DFT results

When gallium replacing aluminum in ordered AlSb0.5As0.5 (P-4m2, #115) (ordered alloy, chemical potentials referenced to the elemental phases) is calculated with r²SCAN+rVV10 with HSE06 band edges (remark: not checked against measurements), the E_form (EF at midgap) is 0.22 eV and the defect charge state q (EF at midgap) is 0.00 e.
We ran ωB97M-V//ωB97X-D3(BJ) on gaseous TiCl2(NEtMe) (name: dichloro(ethylmethylamido)titanium) (remark: not checked against measurements; unsure, as CCSD(T) disagrees) and found that its vertical ionization energy is 7.90 eV.
When gas-phase electron-impact dipolar dissociation of WOCl4(C5H5N) to WOCl4⁻ + C5H5N⁺ + e⁻ (py: pyridine) is calculated with r²SCAN-D4//ωB97X-D3(BJ) (remark: not checked against measurements), the minimum energy thermochemically required for the reaction at 0 K is 6.43 eV.
We ran PBEsol ΔSCF on r²SCAN+rVV10 geometries on a surface O atom (bonded to 2 Si, and to Hf of the adsorbate; 2.0 Å below the adsorbate-free surface's top heavy atom; one of 2 alike) beside intact adsorbed HfF4 on amorphous SiO2 with 4.1 F per nm² (coverage 0.69 per nm²) (remark: its lab check passed, but had no case like this; one small patch, and a learned potential made the glass; the surface is metastable, as it has a lower form) and found that its O 1s core-level binding energy (CLBE, from the surface's pre-adsorption vacuum level, aligned to one measured peak) is 539.13 eV and its O 1s core-level shift with respect to the substrate line is 0.35 eV.
When a surface N atom (bonded to Al, and to C of the adsorbate; 0.2 Å below the adsorbate-free surface's top heavy atom) beside reacted CF2 (split into C (on Al and N) and 2 × F (on Al)) on AlN(0001), with three F for every four top Al atoms (coverage 1.00 per nm²) is calculated with r²SCAN+rVV10 (remark: the slab has an unscreened polarization field; other products may be lower), the r(N-Al) is 1.88 angstrom and the substrate–adsorbate bond distance d(N–C) is 1.16 angstrom.
When the aqueous SnF3-OSn(OH)3 + HF + H3O⁺ reaction (Sn–O cleavage, SnO2 cluster model) (3 extra explicit H2O, [preassociated etchant] = 1 M, via initial coordination of the entering group to the metal) is calculated with PBE0-D3(BJ)/SMD//B3LYP-D4 (remark: this method missed its lab check; includes the metal's uptake of water; the metal may hold too few waters; forms with a further bridge, which can be much lower, were left out), the free energy of the pre-reaction complex with respect to the isolated reactants at 25 °C is -146.2 kJ mol⁻¹, the ΔG‡(TS1) vs. separated reactants (Sn–F formation + H transfer, 25 °C) is -83.1 kJ mol⁻¹, the Gibbs free energy of the intermediate (bond intact, new non-water ligand on the metal) relative to the separated reactants at 25 °C is -169.4 kJ mol⁻¹ and the ΔG‡(TS2) with respect to the separated reactants for Sn–O bond scission at 25 °C is -100.7 kJ mol⁻¹.
We ran PBE0-D3(BJ)/SMD//B3LYP-D4 on the wet step in which water, helped by H3PO4, hydrolyses the Si-O bond of Si(CH2CH2CF3)(CH3)2-OSiH3 (silylated oxide or low-k film cluster model) in aqueous solution (explicit solvation by 3 extra waters, 1 molar etchant, direct channel, not via an adduct) (remark: this method missed its lab check) and found that its free energy of the pre-reaction complex with respect to the isolated reactants at 25 °C is 21.2 kJ mol⁻¹, its transition-state free energy relative to infinitely separated reactants at 25 °C (new Si–O bond forms as old Si–O bond breaks, with 2 H transfers) is 105.8 kJ mol⁻¹ and its relative free energy of the product complex (PC) at 25 °C, with the sum of the isolated reactants set to zero is 29.4 kJ mol⁻¹.
We ran HSE on C on Si's site near the interface of SiO2 on the polar faces of 4H-SiC (2.3 Å into the amorphous SiO2 from interface 2, the C face, (000-1), of 4H-SiC against SiO2, at a site bonded to 4 O) (remark: one site in one model; a metastable level; includes a wider rearrangement of the stack; involves a charge that breaks a bond of the interface's own; not converged with the cell's size; this method missed its lab check) and found that its (0/-1) charge transition level above the VBM of 4H-SiC is 2.96 eV, its 0/-1 ionization level below the CBM of 4H-SiC is 0.18 eV, its (0/-1) charge transition level above the VBM of amorphous SiO2 is 5.22 eV, its (0/-1) charge transition level below the CBM of amorphous SiO2 is 2.25 eV, its (-1/-2) charge transition level above the VBM of 4H-SiC is 2.49 eV and its -1/-2 ionization level below the CBM of 4H-SiC is 0.65 eV.